Computed values

Calculations on Hf4TiV (space group Amm2) with WC yield a magnetization M of 0.39 μB/atom. With AM05, we obtain for Ni5GaP (space group P4/mmm, #123) a volume of 11.2 Å³/atom. With DFT-LDA, we obtain for W3Ru2 (space group R-3m, #166) (remark: doubtful: it includes the strain energy of another functional's geometry) an enthalpy of formation of 0.27 eV/atom. Calculations on LaScP2 (space group R-3m, #166) with HSE06 hybrid DFT yield a density of states within about 0.2 eV of the Fermi energy of 0.072 states/eV per atom.